Calculated properties

ZnCu2SnO4 (space group #99) / PBE+U (remark: doubtful) / DOS near EF (about ±0.2 eV) 0.283 states/eV per atom
Ga4AlIn3Sb8 (space group #160) / DFT (LDA) / formation energy from the elements -0.1 eV atom⁻¹
CoPtAl2 (space group #123) / RPBE / net spin moment 0.2 μB/atom
ZrNiSi2 (space group #123), at the lattice parameters of TiNiSi2 / DFT-PBE / calculated band gap 0.0 eV